Calculated properties

orthorhombic In₂IrSr (Cmcm), (001) face, 4.0 Å film / MACE-MPA-0 (machine-learned potential) / surface formation energy: 0.8 J/m^2
Co3Ni2 (R-3m), (11-20) surface, 6.1 Å film / MEAM (force field) / surface formation energy: 2.0 J/m^2
tetragonal Pd₄Pt₄Fe (I4/mmm), (110) face, 11.6 Å film / PET-OMat-S (machine-learned potential) / surface formation energy: 1.6 J/m^2
rhombohedral InAgSe₂ (R3̄m), (112̄0) face, 9.9 Å film / DFT (r2SCAN) / surface formation energy: 0.6 J/m^2
IrNi (R-3m), (10-10) surface, 6.1 Å film / DFT-PBEsol / surface formation energy: 2.9 J/m^2
trigonal IrNaS₂ (P3̄m1), (101̄0) face, 6.3 Å film / DFT (r2SCAN) / surface formation energy: 0.9 J/m^2
monoclinic NiIrY₂ (P2₁/m), (100) face, 15.6 Å film / PET-OMat-S (machine-learned potential) / surface formation energy: 0.8 J/m^2
YNiZnSi2 (I-4m2), (100) surface, 3.9 Å film / DFT (LDA) (remark: doubtful: it includes the strain energy of another functional's geometry) / surface formation energy: 1.9 J/m^2
hexagonal SnZr₂ (P6₃/mmc), (112̄0) face, 10.0 Å film / PET-OMat-S (machine-learned potential) / surface formation energy: 1.2 J/m^2
IrSbAs (P21/c), (001) surface, 14.7 Å film / DFT (LDA) (remark: doubtful: it includes the strain energy of another functional's geometry) / surface formation energy: 1.4 J/m^2
CaPtP (P-6m2), (11-20) surface, 4.0 Å film / DFT-PBEsol / surface formation energy: 1.2 J/m^2
TaW2MoP4 (P-6m2), (11-20) surface, 8.1 Å film / DFT (r2SCAN) / surface formation energy: 2.6 J/m^2
tetragonal Cu₂CaAs₂ (P4/nmm), (100) face, 8.2 Å film / HSEsol (remark: doubtful: it includes the strain energy of another functional's geometry) / surface formation energy: 1.0 J/m^2
orthorhombic GaNiYb (Pnma), (001) face, 11.0 Å film / SOGGA (remark: doubtful: it includes the strain energy of another functional's geometry) / surface formation energy: 1.4 J/m^2
tetragonal Ru₃TaGe₂ (P4/mmm), (110) face, 8.5 Å film / hybrid DFT (HSE06) (remark: doubtful: it includes the strain energy of another functional's geometry) / surface formation energy: 1.6 J/m^2
SrNi2Si2N (I4/mmm), (100) surface, 5.7 Å film / DFT (r2SCAN) / surface formation energy: 1.5 J/m^2
monoclinic Sn₆AgAu₂Pd₃ (C2/m), (100) face, 19.8 Å film / DFT (r2SCAN) / surface formation energy: 0.9 J/m^2
TaPd (P4/nmm), (110) surface, 11.6 Å film / r2SCAN+SOC (remark: doubtful: it includes the strain energy of another functional's geometry) / surface formation energy: 2.3 J/m^2
hexagonal BiInO₂ (P6₃/mmc), (101̄0) face, 14.5 Å film / PET-OMat-S (machine-learned potential) / surface formation energy: 0.5 J/m^2
trigonal Zn₂PtY₃ (P3̄m1), (112̄0) face, 9.8 Å film / MS-B86bl (remark: doubtful: it includes the strain energy of another functional's geometry) / surface formation energy: 1.0 J/m^2
rhombohedral Mo₄Ti (R3̄m), (0001) face, 18.1 Å film / DFT-PBEsol / surface formation energy: 3.1 J/m^2
tetragonal Rh₂Ir (I4₁/amd), (001) face, 11.4 Å film / r2SCAN+SOC (remark: doubtful: it includes the strain energy of another functional's geometry) / surface formation energy: 2.9 J/m^2
hexagonal InAuHf (P6̄m2), (112̄0) face, 7.0 Å film / hybrid DFT (HSE06) (remark: doubtful: it includes the strain energy of another functional's geometry) / surface formation energy: 1.4 J/m^2
cubic TlHg (Pm3̄m), (110) face, 10.6 Å film / DFT-PBEsol / surface formation energy: 0.3 J/m^2